compound; space group; system; theory; remark; result
c-BN; -; vanadium substitutional on B, total magnetic moment 1 μB for q = +1 and 2 μB for q = 0; HISS; such values missed their lab check; "relaxation energy in charge state +1, from the equilibrium geometry of charge state 0 0.56 eV; dimensionless Huang–Rhys coupling constant S for the defect relaxing in charge state +1 from its charge 0 geometry 4.7; effective phonon energy at charge +1, +1/0 configuration coordinate 109 meV; relaxation energy in charge state 0, from the equilibrium geometry of charge state +1 0.59 eV; dimensionless Huang–Rhys coupling constant S for the defect relaxing in charge state 0 from its charge +1 geometry 4.8; effective phonon energy at charge 0, +1/0 configuration coordinate 112 meV"
monoclinic HfO2; P2_1/c; Nb–C complex (Nb_Hf–C_O), charge 0, spin 1/2, on the O site with 4 Hf at a mean 2.20 Å, about C1 symmetry, nucleus: Nb with 6 O at 1.95 to 2.30 Å and 1 C at 2.00 Å, part of the defect, 2.0 Å from the atom with the most spin; DFT-HSE06; this charge is never the stable one; "spin-up minus spin-down electron count in the atom's Voronoi cell -0.014 electrons; s-orbital spin population in the atom's PAW sphere -0.001 electrons; site-projected net spin of p character (PAW sphere) -0.001 electrons; d-orbital spin population in the atom's PAW sphere -0.019 electrons"